DFT results

Task: estimate the r2SCAN molecular dynamics result for the Al knock-on in Al2 O3 (corundum lattice, 190-atom box at 0 K, struck atom with 6 bonds to O, knocked towards a bond partner roughly 3° off their bond line, 3° from heading straight at a bonded atom, inclined 115° to the c-axis, O atom 1.9 Å ahead lying 0.1 Å off the initial line of flight).
Answer: peak kinetic energy of the most energetic secondary recoil for a primary recoil of 39.1 eV 25.6 eV and peak kinetic energy of the most energetic secondary recoil for a primary recoil of 42.8 eV 28.4 eV

Q: What does r2SCAN molecular dynamics give for the C knock-on in C (Fd-3m) (coordination 4 C, 184-atom box, 0 K, recoil angle ≈3° to [-1-1-1] and 69° to a PKA-to-neighbor bond vector, impact parameter b = 0.2 Å for C 4.6 Å ahead)?
A: The peak kinetic energy of the most energetic secondary recoil for a primary recoil of 11.9 eV is 1.8 eV, the peak kinetic energy of the most energetic secondary recoil for a primary recoil of 14.3 eV is 2.2 eV, the peak kinetic energy of the most energetic secondary recoil for a primary recoil of 17.2 eV is 2.8 eV, the peak kinetic energy of the most energetic secondary recoil for a primary recoil of 20.6 eV is 3.6 eV, the peak kinetic energy of the most energetic secondary recoil for a primary recoil of 24.8 eV is 4.4 eV and the peak kinetic energy of the most energetic secondary recoil for a primary recoil of 29.7 eV is 1.9 eV.